DFT results

- inward diffusive transport of F at the mixed Ni–Si termination of NiSi(010), axes b < a < c, the most weakly bound atom of an adsorbed layer of 5.2 F atoms/nm² (3 per cell), with the others left on the surface, from its most stable site up to 2.15 Å deep to that 2.15 to 4.3 Å deep: RPBE on rescaled rev-vdW-DF2 geometries (remark: not checked against measurements; a host atom moved far off its site; metastable, as a structure with a displaced host atom lies lower; a whole plane shifted sideways, so it may depend on the slab's size) effective barrier for the overall process, ZPE not included 1.16 eV
- ZnF2(110) with one added ZnF2 unit, ligand transfer F* + AlCl(CH3)2 → Cl* + AlF(CH3)2, which hands Cl to the added Zn atom (originally bonded to 5 F), 1.65 nm² cell: rev-vdW-DF2//r2SCAN+rVV10 (remark: r2SCAN+rVV10 missed its lab check on barriers; a higher saddle may lie on the way; the product has a lower form) overall barrier height with desorption, max(E_j − E_i) for state j after state i 1.82 eV
- diffusion of Si toward the bulk at the stepped Mo(321) surface, 1.8 Si/nm², surface → subsurface (2.15–4.3 Å), most stable sites: rev-vdW-DF2 (remark: not checked against measurements; a whole plane shifted sideways, so it may depend on the slab's size; a lower route may have been missed; the saddle leads to a state with a displaced host atom) effective barrier for the overall process, ZPE not included 6.85 eV, zero-point energy correction to the barrier 0.02 eV, pre-exponential factor at 300 °C 1.9e+12 s⁻¹
- LiF(100) surface, ligand transfer F* + Si(CH3)3(OCH3) → OCH3* + SiF(CH3)3, which hands OCH3 to a top Li atom (originally bonded to 5 F), 1.18 nm² supercell: ωB97M-V//r2SCAN+rVV10 (remark: r2SCAN+rVV10 missed its lab check on barriers; a lower path may exist; a surface atom is also pulled from its site; the product has a lower form) overall barrier height with desorption, max(E_j − E_i) for state j after state i 3.15 eV
- inward diffusion of P at the stepped Ir(211) surface, 1.4 P atoms/nm², from its most stable site on the surface to that up to 2.15 Å deep: BEEF-vdW on rescaled rev-vdW-DF2 geometries (remark: not checked against measurements; the saddle leads to a state with a displaced host atom) effective barrier for the overall process, ZPE not included 2.65 eV
- fluorinated wurtzite ZnO(10-10), with 11.9 F per nm², ligand transfer F* + B(CH3)3 → CH3* + BF(CH3)2, which hands CH3 to a top Zn atom (originally bonded to 4 F and 1 O), 1.34 nm² cell: rev-vdW-DF2//r2SCAN+rVV10 (remark: r2SCAN+rVV10 missed its lab check on barriers; a more strongly bound state lies off this path; the surface is metastable, as it has a lower form) overall barrier height with desorption, max(E_j − E_i) for state j after state i 0.62 eV
- α-cristobalite SiO2(101) with 4.9 NH2 per nm², etch step (*O)SiF3 + HF(g) + NH3(g) → *OH + NH3(g) + SiF4(g) (HF breaking the last Si-O back bond, with NH3 as the proton's relay; once the site has reacted with 2 HF), 1.63 nm² cell: HSE06-D3(BJ)//r2SCAN+rVV10 (remark: r2SCAN+rVV10 missed its lab check on barriers; a better way to the gas may need less; the surface is metastable, as it has a lower form) overall barrier height (greatest energy of any state above any preceding one, desorption steps included) 1.76 eV
- MgF₂(110) surface, ligand transfer F* + B(CH3)3 → CH3* + BF(CH3)2, which hands CH3 to a top Mg atom (originally bonded to 5 F), 1.58 nm² supercell: HSE06-D3(BJ)//r2SCAN+rVV10 (remark: r2SCAN+rVV10 missed its lab check on barriers; a lower path may exist; the product has a lower form) overall barrier height with desorption, max(E_j − E_i) for state j after state i 3.13 eV
- a-Ta₂O₅ with 4.7 OH/nm², reaction O-H* + Zr(NEtMe)4 → O-Zr(NEtMe)3* + HNEtMe (first ligand exchange), 1.27 nm² supercell: HSE06-D3(BJ)//r2SCAN+rVV10 (remark: r2SCAN+rVV10 missed its lab check on barriers; no saddle was found; one patch of a glass that a learned potential made; the path ends above the lowest product, and the step's own rise may be far lower) overall kinetic barrier for reaction and desorption (largest cumulative climb between any state and a later one) 0.99 eV
- bare monoclinic ZrO₂(001) slab, etch step *OH + *OH → *O + H2O(g) (H2O forming from OH and a neighbouring OH; once the site has reacted with 2 HF), cell area 1.07 nm²: RPBE//r2SCAN+rVV10 (remark: not checked against measurements; a better way to the gas may need less; the initial surface may have a lower form; the surface is metastable, as it has a lower form) overall barrier height (greatest energy of any state above any preceding one, desorption steps included) 1.54 eV
- clean GaP(110) surface, etch step *PH2 + *PH → *P + PH3(g) (PH3 forming from PH2 and a neighbouring PH; once the site has reacted with 3 HCl), cell area 1.25 nm²: HSE06-D3(BJ)//r2SCAN+rVV10 (remark: not checked against measurements; a better way to the gas may need less; the initial surface may have a lower form) overall barrier height (greatest energy of any state above any preceding one, desorption steps included) 2.53 eV
- inward diffusion of H at the TiN(100) surface, 1.4 H atoms/nm², from the lowest-energy site within 2.15 Å below the surface to the lowest-energy site at a depth of 2.15–4.3 Å: rev-vdW-DF2 (remark: not checked against measurements) effective barrier for the overall process, ZPE not included 1.01 eV, zero-point energy correction to the barrier -0.02 eV, pre-exponential factor at 300 °C 1e+13 s⁻¹